Simulation summary

Crystal, Symmetry, Case, Method, Result, measured
LiY2CuTe4, P3m1, -, r2SCAN+rVV10, crystallographic density Dx 5.37 g/cm3; E_compound − E_competing phases 28 meV per atom; E_coh 4.33 eV atom⁻¹, -
MgMoO3(SeO3), P21, -, r2SCAN+rVV10, ΔHf -1.9 eV atom⁻¹, -
MoTeS, Pnma, -, r2SCAN+D4, ΔHf -0.5 eV atom⁻¹, -
CeRh2In, Fm-3m, -, DFT-PBE, largest atom-resolved magnetic moment 0.30 Bohr magnetons; saturation magnetisation μ_0M_s 0.06 T; Fermi-level spin polarization magnitude 31 %; min(E_non-FM) − EFM 1.5 meV per magnetic atom, -
potassium tetraiodozincate, P21/m, -, hybrid DFT (HSE06), calculated lowest direct bandgap 4.19 eV, -
Dy3Al2, P42/mnm, no spin, DFT-PBE, ΔHf -0.3 eV atom⁻¹, -
ice IX (water), -, -, DD-r2SCANH, calculated bandgap energy 10.9 eV, "H2O (ice, P63/mmc): optical gap 7.4 eV (ultraviolet absorption edge)"
Sc2Hf2Os3Pt, P4/mmm, -, DFT (r2SCAN), cell volume per atom 17 Å3/atom, -
hexagonal MnNiGa, -, -, DFT (r2SCAN), ΔHf -0.4 eV atom⁻¹, -
Pb2FeOsO6, P-1, -, r2SCAN+U, ΔHf -1.4 eV atom⁻¹, -
NaCa2TiO4, Cmmm, -, DFT (r2SCAN), crystallographic density Dx 3.59 g/cm3; E_compound − E_competing phases 45 meV per atom; E_coh 5.58 eV atom⁻¹, -
TlSr(NO2)3, Cm, -, G0W0 with spin-orbit coupling, calculated bandgap energy 6.4 eV, -